Computed values

r2SCAN predicts that the AgAsS(010) surface in #62 (AgAsS termination above AgAsS) has a WF of 5.19 eV.

r2SCAN predicts that the Zr3Cu4Si2(0001) surface in #189 (Zr3Cu termination above Cu3Si2) has a WF of 4.25 eV.

r2SCAN gives the (30-1) surface of NiCr2S4 in C2/m (ending in 2 S over NiCr2) a WF of 5.57 eV.

r2SCAN predicts that the (100) surface of MgZr2Ag in P4mm (ending in half a plane of ZrAg over MgZr) has a WF of 3.49 eV.